Compound & Space group & Method & Superconducting temperature by isotropic Eliashberg theory [K] \\
\hline
Ba2Cd6Ge3 & P-62m & isotropic Eliashberg theory in r2SCAN & 0.3 \\
rhombohedral Sc$_2$GeS & R$\bar{3}$m & isotropic Eliashberg theory in r2SCAN & 0.0 \\